According to r²SCAN+U+rVV10, Cl4Cs2F2Mn (I4/mmm) has an ab-plane hole mass of 1.0 m₀. According to r²SCAN+rVV10, AsCsLiNa (P2_1/m) has an effective mass of holes in the b direction of 0.32 m₀, a hole eff. mass (a direction) of 2.6 m₀ and an effective mass of holes along c* of 48 m₀. At the r2SCAN level, KO8ScW2 (C2/c) shows a m* of holes at 8° from the normal to (100) of 2.6 m₀, an effective mass of holes in the b direction of 3.0 m₀ and a hole effective mass at 8 degrees from the crystallographic c direction of 8.2 m₀. At the r²SCAN+U+rVV10 level, Cl4CoTl2 (P2_1/m) shows a valence-band hole effective mass at an angle of 2° to a of 1.5 m₀, a hole effective mass at 2° from the c* axis of 16 m₀ and an effective mass of holes in the b direction of 27 m₀. According to r2SCAN, Gd3O24Y13 (C2) has a hole effective mass along a* of 4.8 m₀, an effective mass of holes in the b direction of 6.8 m₀ and a hole mass parallel to the c-axis of 11 m₀. According to r²SCAN+rVV10, AsCsGaH (P3m1) has an ab-plane hole mass of 0.44 m₀ and a hole mass parallel to the c-axis of 4.3 m₀. At the r2SCAN level, In2K3O6Y (C2/m) shows a valence-band hole effective mass at an angle of 5° to a of 2.6 m₀, an effective mass of holes in the b direction of 3.2 m₀ and a hole effective mass at 5° from the c* axis of 17 m₀. According to r2SCAN, AgCuSe2Sr (C2/m) has an effective mass of holes in the b direction of 0.21 m₀, a hole effective mass at 6° from the c* axis of 0.84 m₀ and a valence-band hole effective mass at an angle of 6° to a of 14 m₀.